orthorhombic CrMg<sub>2</sub>SO<sub>8</sub> [#38] by r2SCAN → mean bond length at the S site for 4-fold coordination 1.480 angstrom
Zn4SeS2Te [Cm] by r2SCAN → mean bond length at the S site for 4-fold coordination 2.386 angstrom, mean bond length at the Se site for 4-fold coordination 2.454 angstrom
monoclinic In<sub>2</sub>Cu<sub>2</sub>TeS<sub>3</sub> [#5] by PBEsol → mean bond length at the S site for 4-fold coordination 2.400 angstrom, mean bond length at the Te site for 4-fold coordination 2.659 angstrom
AgCuGa2S2Te2 [C2] by HSE06 → mean bond length at the S site for 4-fold coordination 2.418 angstrom
orthorhombic Be<sub>4</sub>SO<sub>3</sub> [#38] by HSE06 → mean bond length at the S site for 4-fold coordination 1.989 angstrom
monoclinic CdLi<sub>2</sub>SiS<sub>3</sub>Te [#8] by r2SCAN → mean bond length at the S site for 4-fold coordination 2.406 angstrom
monoclinic ZnCu<sub>2</sub>GeS<sub>3</sub>Te [#8] by r2SCAN → mean bond length at the S site for 4-fold coordination 2.313 angstrom
triclinic GaHg<sub>2</sub>CuSe<sub>3</sub>S [#1] by r2SCAN → mean bond length at the S site for 4-fold coordination 2.442 angstrom
monoclinic Cd<sub>2</sub>Mg<sub>2</sub>Te<sub>3</sub>S [#8] by r2SCAN → mean bond length at the S site for 4-fold coordination 2.543 angstrom, mean bond length at the Te site for 4-fold coordination 2.806 angstrom
monoclinic Cd<sub>4</sub>S<sub>3</sub>O [#8] by PBEsol → mean bond length at the S site for 4-fold coordination 2.512 angstrom, mean bond length at the O site for 4-fold coordination 2.264 angstrom
monoclinic ZnBeTeS [#8] by r2SCAN → mean bond length at the S site for 4-fold coordination 2.255 angstrom, mean bond length at the Te site for 4-fold coordination 2.537 angstrom
K2Li2SeS [Imma] by PBEsol → mean bond length at the S site for 4-fold coordination 2.503 angstrom